| Compound | Symmetry | experiment | Method | Bulk modulus [GPa] |
|---|---|---|---|---|
| intermetallic Y2Sn5 | Pmmn | - | r2SCAN meta-GGA | 62 |
| Sr2AgP | R-3m | - | r2SCAN+rVV10 | 30 |
| scandium niobium nitride Sc4NbN5 | Immm | - | r2SCAN meta-GGA | 237 |
| ScAuGa | P-6m2 | - | r2SCAN meta-GGA | 111 |
| intermetallic Mn5Co8Ga3 | R-3m | - | r2SCAN meta-GGA | 174 |
| barium magnesium aluminum arsenide Ba2MgAl2As4 | C2/m | - | r2SCAN+rVV10 | 51 |
| Cr23C6-type Ni21Al2B6 | - | - | r2SCAN meta-GGA | 242 |
| TeSe2 | R-3m | - | r2SCAN+rVV10 | 30 |
| manganese zinc germanide Mn2ZnGe | P4/mmm | - | r2SCAN meta-GGA | 96 |
| NbPd5P | P4/mmm | - | r2SCAN meta-GGA | 191 |
| scandium aluminum oxide ScAlO3 | P21/m | ScAlO3 (orthorhombic perovskite, Pnma): bulk modulus 232 GPa (298 K) | r2SCAN meta-GGA | 160 |
| BaFe(PO4)F2 | P21/c | - | r2SCAN+U | 86 |
| Sr2MgP2 | Cmc21 | - | r2SCAN+rVV10 | 49 |
| CsK4CuAs2 | P63/mmc | - | r2SCAN+rVV10 | 19 |
| intermetallic Ca5ScMg6 | Immm | - | r2SCAN meta-GGA | 29 |
| intermetallic La2Mg | I4/mmm | - | r2SCAN meta-GGA | 30 |